Calculated properties

rhombohedral HfSnPtSe₆ (R3) by HSE06+D3(BJ) (remark: without LO-TO splitting) → maximum zone-center phonon frequency (no LO-TO splitting) 242 cm-1
cubic Ca₃GaO (Pm3̄m), +1.6% (001) biaxial strain, out-of-plane dimension fixed by HSEsol (remark: without LO-TO splitting) → maximum zone-center phonon frequency (no LO-TO splitting) 304 cm-1